Computed values

Within LAK on r²SCAN geometries, P-4m2 Si$_{3}$Ge containing P_Ge substitutional defects at 7.5×10²⁰ cm⁻³ (6.25% of all Ge sites) (long-range-ordered alloy, regularly spaced neutral dopants, constrained to the pristine r2SCAN cell, no SO coupling) (remark: not checked against measurements) is found to have a Fermi energy measured from the bottom of the conduction band for rigid filling of the undoped host bands with as many electrons of 0.365 eV and a DOS at the Fermi level in the rigid-band approximation (undoped host, same electron density) of 4.4e+21 per eV per cm³.

Interstitial Si in ScAl7N8 in Cm (an ordered alloy) was studied in r²SCAN with HSE06 band edges (remark: a lower state may be missing; not converged with the cell's size; the host's gap may be too narrow), where its E(2−/1−) - E$_{VBM}$ equals 4.29 eV and its E$_{CBM}$ - E(2−/1−) equals 1.06 eV.

Within HSE, In$_{\mathrm{Zr}}$ in monoclinic ZrO$_{2}$ (net charge -1 e) is found to have a d(In–O) for the 7th nearest O atom of 2.37 Å and a spring constant along the line from indium to the 7th closest oxygen atom of -0.1 eV/Å².

A hydroxyl's O at interstitial H (charge +1) in amorphous oxide with a metal composition of In:Ga:Zn = 4:2:3 was studied in LAK on r²SCAN geometries (remark: such values missed their lab check; a learned potential made the glass; some sites aren't minima in HSE06; some sites include a lasting rearrangement of the glass), where its unsigned ¹⁷O QCC (C_Q), avg. of the 6 O(1 In, 2 Zn) sites equals 5.78 MHz.